Within r2SCAN-L, the Co_Si defect in Hf3Si2 [P4/mbm] (substitution level 1/12) is found to have a DOS near E_F (about ±0.4 eV) of 0.711 states/eV per atom.

Within r2SCAN+rVV10, WMo2VS8 [P-6m2] is found to have a DOS near E_F (about ±0.4 eV) of 0.100 states/eV per atom, a degree of spin polarisation around E_F of -49.96 % and a largest local magnetic moment (spin contribution) of 0.950 μ_B.

Within optB88-vdW, YRuO4 [P21/c] is found to have a DOS near E_F (about ±0.4 eV) of 0.580 states/eV per atom.

Within PBEsol, Hf substituting for W in Fe2W [P63/mmc] (25% Hf) (remark: doubtful: the average over energy may be far from the value at the Fermi level itself, and can even change the other way) is found to have a DOS near E_F (about ±0.4 eV) of 1.246 states/eV per atom and a degree of spin polarisation around E_F of 3.42 %.

Within GAM, C54 TiSi2 [Fddd] is found to have a DOS near E_F (about ±0.4 eV) of 0.336 states/eV per atom.

Within SOGGA, ordered Ge2.5Si2.5C [P1] is found to have a DOS near E_F (about ±0.4 eV) of 0.159 states/eV per atom.

Within PBEsol, ordered Sn0.5Ge0.4375Si0.0625 [P1] is found to have a DOS near E_F (about ±0.4 eV) of 0.137 states/eV per atom.

Within HISS, the Ga_Au defect in yuanjiangite (AuSn) (with 25% gallium) is found to have a DOS near E_F (about ±0.4 eV) of 0.319 states/eV per atom.

A neutral Be-on-Nb antisite in Be12Nb [I4/mmm] (52-atom cell) was studied in r²SCAN, where its DOS near E_F (about ±0.4 eV) equals 0.165 states/eV per atom.

A neutral Si-on-W antisite in NbWSiC3 [P3m1] (24-atom cell) was studied in r2SCAN-L, where its DOS near E_F (about ±0.4 eV) equals 0.352 states/eV per atom.

Within r²SCAN, NbAsTe [C2/m] is found to have a DOS near E_F (about ±0.4 eV) of 0.569 states/eV per atom.

CoNi5Al9 [R3] was studied in BEEF-vdW, where its DOS near E_F (about ±0.4 eV) equals 0.360 states/eV per atom and its ΔE_mix vs. P-3m1 Co2Al3 and P-3m1 Ni2Al3 equals -5.981 meV per atom.